Calculations on Nb3Sb2Te5 (#136) with r²SCAN yield a calculated density of 7.95 g cm⁻³, an energy above the lowest-energy combination of other phases of 1 meV atom⁻¹ and an energy of cohesion of 4.03 eV per atom.
With r²SCAN, we obtain for the rhodium mercury boride Rh2Hg2B (#63) a calculated density of 13.68 g cm⁻³, an energy above the lowest-energy combination of other phases of 99 meV atom⁻¹, an energy of cohesion of 3.73 eV per atom and a D(EF) of 0.34 per eV per atom.